r2SCAN gives Co2Pd2Ni3 (11-20) (#160) (t_film = 5.1 Å) (remark: doubtful) a density of states within about 0.2 eV of the Fermi level of 0.794 states/eV per atom.
r2SCAN gives a neutral C vacancy (site 6 of 6) in W3MoSi2C6 (P3m1) (48-atom cell, from the pure elements) a formation energy of 0.2 eV.
WC gives a (100) slab of BaMgAu2Zn (approx. thickness 9 Å, Cd instead of the outermost Au) a work function of 2.5 eV.
r2SCAN+rVV10 predicts that a neutral Cu_Ti center in Ti3Cu4Ge2 (#157) (27-atom supercell) has a density of states within about 0.4 eV of the Fermi level of 0.514 states/eV per atom.
HSE06 gives a Ta_In center in indium monotelluride-II (1 out of 16) a density of states within about 0.4 eV of the Fermi level of 0.370 states/eV per atom.
HSE06 predicts that MgCd2Te3 (#36) has a theoretical band gap of 2.1 eV.
PBEsol+D3(BJ) gives Na6TeSeH2 (#225) a hole mass (harmonic mean over directions) of 0.888 m_e, a shear modulus (Hill average) of 24.76 GPa, a Young's modulus (Hill average) of 58.94 GPa, a highest zone-centre vibration of the computed cell of 862.2 cm⁻¹, an energy of mixing from Na3TeH and Na3SeH in the Pm-3m structure of 8.764 meV/atom and a Poisson's ratio (Hill average) of 0.190.
PBEsol predicts that SrCa3Zr4O12 (Pm) has a theoretical band gap of 4.0 eV.
r2SCAN predicts that a Bi_Te center in ordered Hg0.25Zn0.75Se0.75Te0.25 (#156) (1 out of 4) (remark: doubtful: the moment doesn't fit the electron count, so bands are partly filled on this k-mesh) has a theoretical gap between filled and empty levels of 0.000 eV.
r2SCAN predicts that Hf2Nb4C3 (C2/m) has a density of states within about 0.4 eV of the Fermi level of 0.391 states/eV per atom, a shear modulus (Hill average) of 111.0 GPa, a Young's modulus (Hill average) of 281.3 GPa, a highest zone-centre vibration of the computed cell of 660.9 cm⁻¹, an energy of mixing from Nb2C and Hf2C in the P-3m1 structure of -3.328 meV/atom and a Poisson's ratio (Hill average) of 0.268.
r2SCAN gives a neutral Al vacancy (next to 8 Al, 2 Nb and 2 Ta) in TaNbMoAl9 (Cm) (36-atom cell) a mean outward shift of the defect site's first shell of neighbours of -0.033 Å and a largest shift of a host atom of 0.104 Å.
LDA predicts that the (11-20) surface of CsYSnCl6 (P312) (10.8 Å film) has an ionization potential of 6.7 eV.
optB86b-vdW+U gives Cs2MoO2S2 (001) (#15) (t_film = 4.4 Å) (remark: doubtful: it includes the strain energy of another functional's geometry) a surface energy of 0.2 J/m2.
r2SCAN+rVV10 predicts that KNa2VO4 (#121) has an electron effective mass of 2.34 m_e.
r2SCAN gives Sn2Si4GeC (#6) a mean distance from Ge to its nearest neighbour of 2.375 Å and a mean distance from Si to its nearest neighbour of 2.131 Å.
r2SCAN predicts that a neutral Ba vacancy in Ba2Se3 (Cmc21) (30-atom cell, Se-rich) has a formation energy of 0.3 eV.